DFT results

- the reaction Rh(EtCp)(CO)2* → Rh(cyclo[C(CHCH3)CHCHCHCH])(CO)2* + H* on Rh(111): harmonic transition-state theory on optB88-vdW//rev-vdW-DF2 (remark: the same calculation in rev-vdW-DF2 missed its lab check on barriers; it probably has a faster way to split) log10 of the rate constant of the forward reaction in s⁻¹ at 200 °C 8.0, log10 of the rate constant of the forward reaction in s⁻¹ at 300 °C 8.9, log10 of the rate constant of the forward reaction in s⁻¹ at 400 °C 9.5, log10 of the reactive sticking probability at 300 °C 0.0
- tin ad-atom on a single freestanding sheet of 2H-phase WS₂: HSE06 hybrid DFT (remark: such sites, shapes and spins missed their lab check) μ_spin, net, at charge +2 0.0 μB, nearest-neighbour Sn–S distance in charge state +2 2.65 Å, elevation of the tin atom above the sheet's outer plane of atoms with charge +2 1.85 Å, Q_B(Sn) at q = +2 1.25 e, μ_spin, net, at charge +1 1 μB, nearest-neighbour Sn–S distance in charge state +1 2.71 Å